DFT results

Formula  Space group  System  Theory  Migration barrier for interstitial H along the easiest path, by HSE06 [eV]
MgCaO2  R-3m  ion: H, by: interstitial, directions: 1  a search for hops corrected in HSE06 (with a learned potential, which alone relaxed some or all structures)  0.28